Q: What does GGA-PBEsol give for Rh4Cu (space group I4/m)?
A: The lowest optical phonon frequency at Γ (imaginary shown as negative) is 172.2 cm-1.

Task: estimate the HSE result for a FePt3Ga(010) slab (space group C2/c) (t_film = 7.2 Å).
Answer: largest single-site spin moment (m_max) 3.533 μ_B

Q: What does GGA-PBEsol give for GeSi3C (space group R-3m)?
A: The volume is 17.0 Å^3/atom.

Q: What does SG4 give for a B-on-N substitution (next to 4 Ti and 2 Zr) in HfZr2Ti3N6 (space group P2/m) (sublattice concentration 1/12)?
A: The density of states within about 0.4 eV of the Fermi energy is 0.393 states/eV per atom.

Q: What does DFT-LDA give for a neutral Mn interstitial in K3MnH5 (space group I4/mcm) (simulation box of 36 atoms) (remark: not the ground state)?
A: The net magnetic moment of the simulation cell (spin only) is 21 μ_B and the largest single-site spin moment (m_max) is 4.583 μ_B.

Task: estimate the v2-sregTM result for the (110) surface of MgTiIrAl (space group F-43m) (8.8 Å film).
Answer: theoretical bandgap energy 0.00 eV

Q: What does r²SCAN give for KPH (space group P1) (remark: doubtful)?
A: The directionally averaged hole effective mass (harmonic mean) is 1.855 m0.

Q: What does WC give for MgSc2Si2 (space group P4/mbm)?
A: The volume is 18.3 Å^3/atom.